Task: estimate the r²SCAN with semicore states result for an O atom (bonded to 2 In and 1 Zn at 1.89 to 2.09 Å) in amorphous In-Ga-Zn-O (In:Ga:Zn = 4:2:3) (defect-free, melt-quenched sample 2) (remark: such values missed their lab check; a learned potential made the glass).
Answer: ¹⁷O NMR quadrupolar coupling parameter C_Q 4.09 MHz

Task: estimate the r2SCAN meta-GGA result for interstitial hydrogen in amorphous gallium zinc oxide (Ga:Zn = 2:1) (simulation cell of 168 atoms, sample ID 5, Fermi level at the conduction band bottom, energies vs. ½H₂) (remark: a learned potential made the glass; the activation energy is too high, to judge by measurements).
Answer: formation energy of the most stable site plus percolation barrier for migration, charge +1 0.69 eV

Task: estimate the PBEsol ΔSCF on r²SCAN+rVV10 geometries result for a surface In atom (bonded to 4 O, and to O of the adsorbate; 1.2 Å below the adsorbate-free surface's top heavy atom) beside intact adsorbed RuO4 on bare a-InGaZnO₄ (surface coverage 0.86 nm⁻²) (remark: its lab check passed, but had no case like this; one small patch, and a learned potential made the glass; its calibration, in a metal, may not carry over).
Answer: binding energy E_b of the indium 3d5/2 level with respect to the vacuum level of the surface without adsorbates (calibrated to one measured line) 450.41 eV

Q: What does r²SCAN+rVV10 give for the anatase polymorph of TiO₂ ((101) layer biaxially strained by -0.5%, C2/m space group) (remark: not checked against measurements)?
A: The strain-induced energy change ΔE from the zero-stress state is 1.5 meV per formula unit and the mean biaxial stress (negative if compressive) is -1.5 GPa.

Q: What does r²SCAN+rVV10 give for the reaction HfCp(NMe2)3 → C11H22HfN3* + H* (by C-H scission; HfCp(NMe2)3 = (cyclopentadienyl)tris(dimethylamido)hafnium) at a full inhibitor layer of CF3COOH (bound by CF3COOH → C2OF3* + O* + ½ H2; 3.4 per nm²) on clean tungsten (110) surface (supercell area of 1.48 nm²) (remark: not checked against measurements)?
A: The apparent barrier (transition state vs. separated reactants) is -1.40 eV and the change in transition-state energy on inhibition, inhibited minus uninhibited, most favourable site on each surface is 1.81 eV.

Q: What does r²SCAN ΔSCF give for a Ti atom (bonded to 5 N at 2.05 to 2.16 Å; 2.2 Å from the defect's centre; 4.3 Å into the electrode from the electrode's outer plane) at an N vacancy (4.3 Å into the electrode from the electrode's outer plane) in a stack of amorphous Al2O3 between TiN(001) electrodes with 5.2 more O per nm² (remark: atoms' shifts narrowly missed their lab check; one small model of the interface; the stack has a lower, rebuilt form)?
A: The change in the same atom's Ti 2p binding energy on introducing the defect is -0.31 eV.

Task: estimate the transition-state theory with Eckart tunneling on PBE0-D3(BJ)//ωB97X-D3(BJ) result for the gas-phase reaction MoO2Br2 + SiH(OSiH3)3 → MoO2(Si(OSiH3)3)Br + HBr (second reactant: a molecular model of a hydride; surface modeled: silica) (remark: not checked against measurements; another of the model's groups binds in the highest saddle, which may lie too low).
Answer: log10 of the high-pressure-limit rate constant (cm³ molecule⁻¹ s⁻¹) at 100 °C -36.1, log10 of the high-pressure-limit rate constant (cm³ molecule⁻¹ s⁻¹) at 200 °C -31.9, log10 of the high-pressure-limit rate constant (cm³ molecule⁻¹ s⁻¹) at 300 °C -29.1 and log10 of the high-pressure-limit rate constant (cm³ molecule⁻¹ s⁻¹) at 400 °C -27.1

Task: estimate the PBEsol + non-self-consistent spin-orbit coupling on rescaled r²SCAN geometries result for NbP (I41md) (remark: not checked against measurements).
Answer: area-normalized bulk ballistic conductance G_bal/A along [010] at room temperature 0.0583 ×10¹⁵ S/m²

Q: What does RPBE give for interstitial H at the coincidence interface of RuAl(110) with Si-terminated 3C-SiC(111) (one solute atom per 1.64 nm², matched at 13:20 surface cells, rotated by 16.1°, SiC strained by 0.8% and -1.3%) (remark: the same calculation in r2SCAN missed its lab check; an idealized interface, with no sites tried inside the SiC; includes a transfer of charge that parted faces wouldn't have)?
A: The Rice-Wang ΔW_sep per solute, solute retained on the cleaved SiC surface (< 0 embrittling) is -1.22 eV.

Task: estimate the r²SCAN-D4//ωB97X-D3(BJ) result for the gas-phase dissociative electron attachment e⁻ + B(CH2Ph)Cl2 → BCl2⁻ + CH2Ph (remark: not checked against measurements).
Answer: thermodynamic threshold (T = 0 K) 2.46 eV

Task: estimate the r²SCAN+rVV10 result for tetragonal (P42/nmc) Hf0.5Zr0.5O2 with Sr on 6.25% of the cation sites and compensating vacancies on 3.12% of the O sites (clamped to the polar phase's (111) plane at -2% biaxial strain, in its own lowest orientation, one quasi-random Hf15Zr15Sr2O62 cell) (remark: the tetragonal cell is distorted, and is tetragonal only on average).
Answer: average AIM (Bader) charge of Sr 1.60 e, average AIM (Bader) charge of Hf 2.72 e, average AIM (Bader) charge of Zr 2.69 e and average AIM (Bader) charge of O -1.36 e

Q: What does HSE06 hybrid DFT give for a Si-site vacancy (VSi) in zircon-type hafnium silicate (total spin moment of 4 μB in the +2 charge state and 3 μB in the +1 charge state, with a metastable structure in the +1 charge state) (remark: the same atoms are lower as another defect)?
A: The (+2/+1) level relative to the valence band maximum is 0.54 eV and the (+2/+1) level's depth below the conduction band minimum is 6.71 eV.